[r2SCAN+rVV10//rev-vdW-DF2] the reaction cyclo[CH2CH2CH2CH2CH2CH2CHCH]* → cyclo[CH2CH2CH2CHCH2CH2CHCH]* + H* on Cu(111) (remark: not checked against measurements): reaction energy with each species adsorbed separately = 1.02 eV
[r2SCAN+rVV10//rev-vdW-DF2] layer of F adatoms on Si-terminated IrSi (011) (axes b < a < c), periodic surface cell of 1.57 square nanometres (remark: not checked against measurements; the surface itself rearranges): mean formation energy per adsorbate at 5.7 per nm², against F2(g) = -4.35 eV, mean formation energy per adsorbate at 6.4 per nm², against F2(g) = -4.24 eV
[B3LYP-D4/C-PCM] first transition state in the aqueous cleavage of the Si-O bond of Si(OH)3-OSiH3 (a cluster model of SiO2) by acid hydrolysis with H3O⁺, 2 further explicit waters, etchant at 1 mol/L, associative path; at this point: Si-O forms and H transfer: interatomic distance r(Si-O) for the bond to the departing group = 1.754 angstrom, abs(ν_imag) = 188 1/cm, Si-O distance (forming bond) = 2.283 angstrom, angle between the forming bond and the leaving-group bond = 177 degrees
[r2SCAN+rVV10] isolated slab with 8 metal-atom layers built from bulk ferroelectric Pca21 ZrO2 in the (101) orientation, polar axis ∥ c, biaxial strain ε = +1.5%, 1 × (OH⁻ on the +P face, H⁺ on the −P face) added per 38 Å² surface cell (remark: not checked against measurements): Δd_7,8/d_bulk (cation layers counted from the positive-polarization face) = -11.6 %
[RPBE ΔSCF on r2SCAN+rVV10 geometries] bare NiAl (110) substrate, C atom (bonded to 3 H and Al) of intact adsorbed AlMeCl2, 1.08 nm⁻² coverage (remark: its lab check passed, but had no case like this): C 1s binding energy (referenced to the Fermi level, calibrated to one measured line) = 283.16 eV
[HSE06-D3(BJ)//r2SCAN+rVV10] a-SiO2 (4.1 OH/nm²), reaction O-H* + Hf(OtBu)4 → O-Hf(OtBu)3* + tBuOH (Hf(OtBu)4 = tetrakis(tert-butoxo)hafnium) at a full inhibitor layer of acetic acid (bound by AcOH + OH* → C2H3O2* + H2O; 3.4 per nm²), 1.45 nm² periodic slab model (remark: not checked against measurements; one patch of a glass that a learned potential made; the slab has a lower form): ΔE_rxn (separated reactants → adsorbed products) = -0.21 eV
[RPBE//r2SCAN+rVV10] InP(100)-(2×2), ending in P dimers with one H each, etch step *In + *PH + HCl(g) + H2O(g) → *In-Cl + *PH-H + H2O(g) (HCl splitting its H-Cl bond over In and PH, with H2O as the proton's relay), 1.39 nm² cell (remark: not checked against measurements): E_coads of both molecules before reaction (negative if bound) = -0.17 eV, reaction energy ΔE = E(separated products) − E(separated reactants) = -0.73 eV, reaction energy with products still adsorbed, relative to the separated reactants = -0.74 eV, reaction energy of the product desorption step = 0.01 eV
[BEEF-vdW on rescaled rev-vdW-DF2 geometries] single Ni-for-Ta substitution 1.3 Å under the terminating Al plane of Al3Ta(110) (remark: the same calculation in rev-vdW-DF2 missed its lab check on pure metals): substitutional formation energy referenced to ferromagnetic solid Ni and to solid Ta = 0.96 eV, segregation energy ΔE_seg referenced to a like site 4.0 Å beneath the surface (negative values favour this site) = 0.16 eV
[GGA-PBEsol] Ce-doped o-HfO2 (Pca2₁) at 12.5% cation substitution with clustered dopants, 0 GPa, relaxed Hf28Ce4O64 supercell, single domain, 1-axis on the long axis, 3-axis on the polarization vector as defined from cubic fluorite (remark: not checked against measurements): elastic constant C44 = 85 GPa, elastic constant C55 = 81 GPa, elastic constant C66 = 117 GPa
[r2SCAN+rVV10] SiH3(NiPr2) on Si(111) terminated by one H atom per surface Si atom, non-dissociative adsorption, θ = 0.87 nm⁻²: net Bader charge of the adsorbate = 0.00 e, adsorption-induced vacuum level shift = -0.26 eV
[r2SCAN-D4//ωB97X-D3(BJ)] gaseous Hf(NMe2)(OEt), name: (dimethylamido)(ethoxo)hafnium (remark: not checked against measurements): IP_vert = 5.85 eV, adiabatic ionization potential = 5.46 eV
[B3LYP-D4/C-PCM] second intermediate in the aqueous cleavage of the Si-N bond of Si(NH2)3-NH2 (a cluster model of silicon nitride) by HF with H3PO4, 3 further explicit waters, etchant at 1 mol/L, its parts already together, associative path; at this point: adduct: interatomic distance r(Si-N) for the bond to the departing group = 1.954 angstrom, Si–F bond distance (new bond) = 1.682 angstrom, angle of the new bond relative to the bond to the leaving group = 175 degrees